Ru(10-15) with adsorbed CCHCHCHCHCC by optB88-vdW//rev-vdW-DF2 (remark: the same calculation in rev-vdW-DF2 missed its lab check) => formation energy relative to CH₄(g) and H₂(g) 6.09 eV
Mo(110) with adsorbed Mo(CH₂CHCHCH₂)(CH₂CHCHCH) by RPBE//rev-vdW-DF2 (remark: the same calculation in rev-vdW-DF2 missed its lab check) => ΔE_f (vs. Mo(s), CH₄(g), H₂(g)) 8.45 eV
N on O's site in amorphous InGaZnO4 of low density (5.24 g/cm³), at an O site originally bonded to Zn at 1.99 Å, Zn at 2.00 Å, In at 2.05 Å, In at 2.16 Å, Fermi level at the conduction band minimum, against ½N2 and ½O2 by HSE06 (remark: a learned potential made the glass; not checked against measurements, and a related check on crystals missed; one site in one model) => E^f (q = +1) 5.63 eV, E^f (q = -1) 3.78 eV
CH3CH2CH2C adsorbed on Rh(111) by optB88-vdW//rev-vdW-DF2 (remark: the same calculation in rev-vdW-DF2 missed its lab check) => formation energy relative to CH₄(g) and H₂(g) 1.95 eV
Ir(211) with adsorbed CH₂C(O)CCO by r2SCAN+rVV10//rev-vdW-DF2 (remark: the same calculation in rev-vdW-DF2 missed its lab check) => formation energy referenced to gas-phase CH₄, H₂O and H₂ 4.92 eV